Computed values

[r²SCAN] monoclinic Ta3VFe4P4 (space group Pm, no. 6): enthalpy of formation = -0.71 eV atom⁻¹
[PBEsol] tetragonal Mg5Au3 (space group I4/mcm, no. 140): enthalpy of formation = -0.52 eV atom⁻¹
[r²SCAN] HfZn3Al2Ga (space group C2/m): enthalpy of formation = -0.17 eV atom⁻¹
[PET-OMat-S (machine-learned potential)] monoclinic HfTaNbTe6 (space group Cm, no. 8) (remark: doubtful: it includes the strain energy of another functional's geometry): enthalpy of formation = -0.52 eV atom⁻¹
[PBEsol] HoCrO4 (space group I41/amd) (remark: doubtful): enthalpy of formation = -2.62 eV atom⁻¹
[PBEsol] hexagonal SrCu3Si2 (space group P63/mmc, no. 194): enthalpy of formation = -0.27 eV atom⁻¹
[HSE06] PbSn2Te3 (space group Immm): enthalpy of formation = -0.33 eV atom⁻¹
[HSE06] monoclinic V3S4 (space group C2/m, no. 12) (remark: not the ground state; doubtful: it includes the strain energy of another functional's geometry): enthalpy of formation = -1.31 eV atom⁻¹
[OFR2] ZrNbGa (space group P4/nmm) (remark: doubtful: it includes the strain energy of another functional's geometry): enthalpy of formation = -0.47 eV atom⁻¹
[SevenNet-l3i5 (machine-learned potential)] rhombohedral BaSrCa2Zr2Ti2O12 (space group R3m, no. 160): enthalpy of formation = -3.12 eV atom⁻¹
[PBEsol] orthorhombic Lu6Zn5Si (space group Cmmm, no. 65): enthalpy of formation = -0.39 eV atom⁻¹
[r2SCAN+SOC] orthorhombic YWN3 (space group Pmc21, no. 26) (remark: doubtful: it includes the strain energy of another functional's geometry): enthalpy of formation = -1.18 eV atom⁻¹
[r²SCAN] monoclinic CoNi2Se4 (space group C2/m, no. 12): enthalpy of formation = -0.29 eV atom⁻¹
[LDA] tetragonal Cd5SeTe4 (space group I-4, no. 82) (remark: doubtful: it includes the strain energy of another functional's geometry): enthalpy of formation = -0.37 eV atom⁻¹
[r²SCAN] tetragonal Pd3Al (space group I4/mcm, no. 140): enthalpy of formation = -0.65 eV atom⁻¹
[LAK] monoclinic InGa5Se2S4 (space group Cm, no. 8), isolated sheet, 1-layer (remark: doubtful: it includes the strain energy of another functional's geometry): enthalpy of formation = -0.75 eV atom⁻¹
[optB86b-vdW] tetragonal NbTe4 (space group P4/mcc, no. 124): enthalpy of formation = -0.32 eV atom⁻¹
[r²SCAN] orthorhombic Mn2Sn3Pb (space group Fmm2, no. 42) (remark: doubtful: it includes the strain energy of another functional's geometry): enthalpy of formation = 0.12 eV atom⁻¹
[LDA] monoclinic Li4Al2GaBSe8 (space group C2, no. 5) (remark: doubtful: it includes the strain energy of another functional's geometry): enthalpy of formation = -0.89 eV atom⁻¹
[r²SCAN] monoclinic Na2LaYTe4 (space group P2/m, no. 10): enthalpy of formation = -1.63 eV atom⁻¹
[r²SCAN] Ba8ZnGa2 (space group C2/m): enthalpy of formation = -0.20 eV atom⁻¹
[LAK] orthorhombic In2GaAlAs4 (space group Amm2, no. 38) (remark: doubtful: it includes the strain energy of another functional's geometry): enthalpy of formation = -0.46 eV atom⁻¹
[vdW-DF-cx] hexagonal Ti3Co2Al3 (space group P-62m, no. 189) (remark: doubtful: it includes the strain energy of another functional's geometry): enthalpy of formation = -0.49 eV atom⁻¹
[TM] tetragonal CsRh2As2 (space group I4/mmm, no. 139) (remark: doubtful: it includes the strain energy of another functional's geometry): enthalpy of formation = -0.62 eV atom⁻¹
[PBEsol] monoclinic Zr3Ru2Si4 (space group C2/m, no. 12): enthalpy of formation = -0.89 eV atom⁻¹
[PBEsol] orthorhombic ScGa (space group Cmcm, no. 63): enthalpy of formation = -0.64 eV atom⁻¹
[PET-OMAD-S (machine-learned potential)] rhombohedral MgPt3Ga3 (space group R-3, no. 148): enthalpy of formation = -0.63 eV atom⁻¹
[OFR2] Cd2HgZn3S6 (space group Pm) (remark: doubtful: it includes the strain energy of another functional's geometry): enthalpy of formation = -0.70 eV atom⁻¹
[PBEsol] BeAg2SnTeS3 (space group P1): enthalpy of formation = -0.36 eV atom⁻¹
[r²SCAN] MgRu2Al3 (space group P4/mmm): enthalpy of formation = -0.57 eV atom⁻¹
[r2SCAN+D3(BJ)] monoclinic MgV2O2F8 (space group C2/m, no. 12): enthalpy of formation = -3.10 eV atom⁻¹
[r²SCAN] YCoGa (space group P-62m): enthalpy of formation = -0.36 eV atom⁻¹